[DFT (r2SCAN)] cubic strontium indium oxide (SrIn2O4) (space group Fd-3m): modulus of rigidity = 31 GPa, Young's modulus of elasticity = 86 GPa